Computed values

ordered Hf₀.₇₅Zr₀.₂₅PdCuIn (space group P4̄3m, cubic); PBEsol; calculated band gap 0.00 eV
MgPb₇Se₈ (space group P1̄, triclinic), point defect Sn_Pb (site 3 of 4), sublattice concentration 1/14; RS-DDH+SOC; calculated widest gap near the Fermi level 0.252 eV; calculated gap between filled and empty levels 0.252 eV
Hg₂Yb (space group P6/mmm, hexagonal); r2SCAN (remark: doubtful: the average over energy may be far from the value at the Fermi level itself, and can even change the other way); density of states within about 0.4 eV of the Fermi level 3.811 states/eV per atom
Ba₂H₂Se (space group P3̄m1, trigonal); BLYP; electron effective mass 0.65 m_e
Ga₃Hf₃Zn (100) (space group C2/m, monoclinic), film 9.5 angstroms in thickness; HSE06 (remark: doubtful: it includes the strain energy of another functional's geometry); surface energy 1.85 J/m2
MgCuAs (space group P63mc), (11-20) surface, 6.1 Å film; PET-OMAD-S (machine-learned potential); surface energy 0.88 J/m2
CaCl₄CsRb (100) (space group I4mm, tetragonal), film 8.0 angstroms in thickness; PET-MAD-S 1.6 (machine-learned potential); surface energy 0.21 J/m2
AgAl₄Cu (space group P3m1, trigonal); MVS (remark: doubtful); density of states within about 0.2 eV of the Fermi level 0.312 states/eV per atom